DFT results

We ran HSE06 ΔSCF on a Si atom (bonded to 1 H at 1.53 Å and 3 O at 1.58 to 1.60 Å; bonded to the added H; 3.4 Å into the amorphous SiO2 from the interface) at an O vacancy with added 2 H (charge +2; 1.1 Å into the amorphous SiO2 from the interface) in a stack of amorphous SiO2 on an amorphous InGaZnO4 substrate (structural model 2) (remark: atoms' shifts narrowly missed their lab check; one small model of the interface; the frozen core made Si's shifts 12% too large in test molecules) and found that its ΔE_B(Si 2p) referenced to the average line position inside the a-SiO2 layer without the defect is 0.61 eV.
We ran PBEsol ΔSCF on HSE06 geometries on a Si atom (bonded to 4 C at 1.88 to 1.91 Å; 3.7 Å from the defect's centre; 1.9 Å into the 4H-SiC from the interface) at interstitial H (charge -1; 5.5 Å into the 4H-SiC from the interface) in a stack of 4H-SiC(1-100) with an overlayer of SiO2 (remark: atoms' shifts narrowly missed their lab check; one small model of the interface; the frozen core made Si's shifts 12% too large in test molecules) and found that its Si 2p binding energy shift with respect to the average in the interior of defect-free 4H-SiC is -0.17 eV, its initial-state part of ΔE_B(Si 2p) w.r.t. the mean E_B of interior sites in 4H-SiC with the defect absent is -0.23 eV and its final-state contribution to the Si 2p core-level shift relative to the mean line inside defect-free 4H-SiC is 0.06 eV.